First-principles data

Crystal  Space group  Case  Functional  Result
BaMg6Sn2  P4/mmm  neutral Sn-on-Mg antisite (14-fold site), 36-atom cell  r²SCAN  density of states within about 0.4 eV of the Fermi energy 0.317 states/eV per atom
fluorite-type Sn2Pt  -  Re atom occupying a Sn lattice site, 1 in 16  rMS-RPBEl  density of states within about 0.4 eV of the Fermi energy 0.440 states/eV per atom; degree of spin polarisation around EF 0.36 %; total magnetization of the cell 1.452 Bohr magnetons; largest local magnetic moment (spin contribution) 1.106 Bohr magnetons
PtAu3  Pmm2  -  HSE06  density of states within about 0.4 eV of the Fermi energy 0.316 states/eV per atom
NiCu7Zn4  P-1  Pt substituting for Cu (next to 7 Cu, 2 Ni and 3 Zn), 1 in 14  r2SCAN+rVV10  density of states within about 0.4 eV of the Fermi energy 0.348 states/eV per atom